Computed values

| Formula | Case | Functional | Remark | Result |
|---|---|---|---|---|
| a-TiO₂ | one H2O molecule, single-cell bottleneck in a ring containing 5 titanium and 5 oxygen atoms, center-to-nearest-atom distance 1.6 Å in the pristine glass, closest approach 1.48 Å between H and O, evaluated at the transition state | r2SCAN+rVV10 | a learned potential made the glass; bonds of the glass change; for the intact gas, which may also react with the glass; a lower path may be missing | QTAIM charge of the molecule 0.01 e; maximum intramolecular bond distance 1.000 Å; maximum atomic displacement of the glass 1.13 Å; strain energy of the glass network 2.28 eV |
| 7 at.% F-doped silica glass (SiOF) modeled as Si₃₆F₈O₆₈ | one NH3 molecule, guest at the transition state, in the ring of 10 Si and 10 O forming one cell's bottleneck, centered 1.72 Å from the nearest atom of the guest-free glass, with a closest N–Si contact of 2.00 Å | r2SCAN+rVV10 | the glass is a bond-switching model | QTAIM charge of the molecule 0.06 e; maximum intramolecular bond distance 1.026 Å; maximum atomic displacement of the glass 0.76 Å; strain energy of the glass network 2.27 eV |
| Si₃₂C₁₆O₄₈H₃₂ model of organosilicate glass (SiCOH) in which one bridge in four is CH₂ | one HCl molecule, transition state at the bottleneck of one cell, in a ring of 9 Si, 3 C and 6 O atoms, centered 2.11 Å from the nearest atom of the unperturbed glass, shortest contact H–O 1.87 Å | r2SCAN+rVV10 | the glass is a bond-switching model; the top is approximate, as no saddle converged | QTAIM charge of the molecule 0.00 e; bond distance within the molecule 1.295 Å; maximum atomic displacement of the glass 0.97 Å; strain energy of the glass network 0.62 eV |
| glassy phosphosilicate network of composition Si₃₂P₄O₇₄ with 0.125 P atoms per Si | one NH3 molecule, at one cell's bottleneck, in a ring of 8 Si, 1 P and 9 O atoms, centred 1.62 Å from the nearest atom of the undisturbed glass, closest contact N to Si 1.88 Å, at the transition state | r2SCAN+rVV10 | the glass is a bond-switching model; a lower path may be missing | QTAIM charge of the molecule 0.05 e; maximum intramolecular bond distance 1.034 Å; maximum atomic displacement of the glass 0.88 Å; strain energy of the glass network 2.65 eV |
| non-crystalline SiC hydrogenated to 42 at.% H (cell formula Si₄₀C₄₄H₆₀) | one H2O molecule, at rest in the deepest energy well of a single cell, centered 2.12 Å from the closest atom of the undisturbed matrix, with a closest H–H contact of 1.82 Å | r2SCAN+rVV10 | the glass is a bond-switching model | QTAIM charge of the molecule -0.03 e; maximum intramolecular bond distance 0.971 Å; maximum atomic displacement of the glass 0.18 Å; strain energy of the glass network 0.06 eV |
| OSG (SiCOH) with one methyl group per three Si atoms (modeled as Si₃₀C₁₀O₅₅H₃₀) | one NH3 molecule, transition-state structure in one cell's limiting constriction, whose centre lies 1.25 Å from the nearest atom of the undistorted network, shortest contact 2.10 Å from guest H to host O | r2SCAN+rVV10 | the glass is a bond-switching model; a lower path may be missing | QTAIM charge of the molecule 0.03 e; maximum intramolecular bond distance 1.019 Å; maximum atomic displacement of the glass 1.47 Å; strain energy of the glass network 0.52 eV |
| H-containing amorphous SiBCN (8 at.% H, simulated as Si₂₈B₂₄N₅₄C₈H₁₀) | one H2O molecule, most stable site in a single supercell, center 2.28 Å from the nearest unperturbed host atom, shortest guest–host distance d(O–Si) = 2.20 Å, static | r2SCAN+rVV10 | the glass is a bond-switching model; for the intact gas, which may also react with the glass | QTAIM charge of the molecule 0.01 e; maximum intramolecular bond distance 0.974 Å; maximum atomic displacement of the glass 0.16 Å; strain energy of the glass network 0.28 eV |
| a-HfSiO₄ | one H2 molecule, transition state at the bottleneck of one cell, in a ring of 4 Hf, 2 Si and 6 O atoms, centered 2 Å from the nearest atom of the unperturbed glass, shortest contact H–O 2.10 Å | r2SCAN+rVV10 | a learned potential made the glass | QTAIM charge of the molecule -0.01 e; bond distance within the molecule 0.740 Å; maximum atomic displacement of the glass 0.39 Å; strain energy of the glass network 0.16 eV |
| a-SiCN:H with 21 at.% H (modeled as Si₄₆N₃₂C₂₆H₂₈) | one CH4 molecule, at the saddle point, passing through a ring of 7 Si, 5 C and 2 N at one cell's bottleneck, centered 1.33 Å from the nearest atom of the glass before gas insertion, closest approach H to H 1.50 Å | r2SCAN+rVV10 | the glass is a bond-switching model; bonds of the glass change; for the intact gas, which may also react with the glass | QTAIM charge of the molecule -0.05 e; maximum intramolecular bond distance 1.086 Å; maximum atomic displacement of the glass 1.61 Å; strain energy of the glass network 2.94 eV; residual strain energy E_strain after removing the gas 1.86 eV |
| borophosphosilicate glass with three B and two P to 14 Si (modelled as Si28B6P4O75) | one Cl2 molecule, at one cell's bottleneck, in a ring of 5 Si, 1 B, 1 P and 7 O atoms, centred 2.19 Å from the nearest atom of the undisturbed glass, closest contact Cl to B 2.56 Å, at the transition state | r2SCAN+rVV10 | the glass is a bond-switching model | QTAIM charge of the molecule 0.03 e; bond distance within the molecule 1.978 Å; maximum atomic displacement of the glass 0.56 Å; strain energy of the glass network 0.67 eV |
| hydrogenated amorphous silicon carbonitride (SiCN:H) with 39% H (modelled as Si36N22C28H54) | one NO molecule, at one cell's lowest site, centred 2.64 Å from the nearest atom of the undisturbed glass, closest contact N to H 2.39 Å, at rest | r2SCAN+rVV10 | the glass is a bond-switching model; the search can miss sites where the gas takes an electron or reacts | QTAIM charge of the molecule -0.04 e; retained fraction of the free molecule's spin moment, m/m_free 0.99; bond distance within the molecule 1.168 Å; maximum atomic displacement of the glass 0.06 Å; strain energy of the glass network 0.00 eV |
| methyl-terminated OSG (SiCOH) with Me/Si ≈ 0.67 (Si₂₇C₁₈O₄₅H₅₄ cell) | one NO molecule, transition-state structure in one cell's limiting constriction, whose centre lies 1.74 Å from the nearest atom of the undistorted network, shortest contact 2.51 Å from guest O to host H | r2SCAN+rVV10 | the glass is a bond-switching model; the search can miss sites where the gas takes an electron or reacts; what the saddle joins is unconfirmed; the top is approximate, as no saddle converged | QTAIM charge of the molecule -0.02 e; retained fraction of the free molecule's spin moment, m/m_free 0.99; bond distance within the molecule 1.167 Å; maximum atomic displacement of the glass 1.27 Å; strain energy of the glass network 0.12 eV |
| amorphous SiO2 | one HF molecule, at one cell's lowest site, centred 2.78 Å from the nearest atom of the undisturbed glass, closest contact H to O 1.78 Å, at rest | r2SCAN+rVV10 | a learned potential made the glass | QTAIM charge of the molecule -0.03 e; bond distance within the molecule 0.948 Å; maximum atomic displacement of the glass 0.12 Å; strain energy of the glass network 0.07 eV |
| amorphous SiOCN with 11% H (modelled as Si40O40N18C10H14) | one NO molecule, at one cell's lowest site, centred 3 Å from the nearest atom of the undisturbed glass, closest contact O to H 2.45 Å, at rest | r2SCAN+rVV10 | the glass is a bond-switching model; the search can miss sites where the gas takes an electron or reacts | QTAIM charge of the molecule -0.03 e; retained fraction of the free molecule's spin moment, m/m_free 0.99; bond distance within the molecule 1.167 Å; maximum atomic displacement of the glass 0.28 Å; strain energy of the glass network 0.01 eV |
| amorphous Ga2O3 | one H2 molecule, at one cell's bottleneck, in a ring of 4 Ga and 4 O atoms, centred 1.56 Å from the nearest atom of the undisturbed glass, closest contact H to O 1.94 Å, at the transition state | r2SCAN+rVV10 | a learned potential made the glass; for the intact gas, which may also react with the glass | QTAIM charge of the molecule -0.03 e; bond distance within the molecule 0.737 Å; maximum atomic displacement of the glass 0.60 Å; strain energy of the glass network 0.64 eV |
| organosilicate glass (SiCOH) with CH3/Si = 1 (Si₂₂C₂₂O₃₃H₆₆ model) | one N2 molecule, most stable site in a single supercell, center 1.13 Å from the nearest unperturbed host atom, shortest guest–host distance d(N–H) = 2.70 Å, static | r2SCAN+rVV10 | the glass is a bond-switching model | QTAIM charge of the molecule -0.01 e; bond distance within the molecule 1.112 Å; maximum atomic displacement of the glass 3.31 Å; strain energy of the glass network 0.05 eV |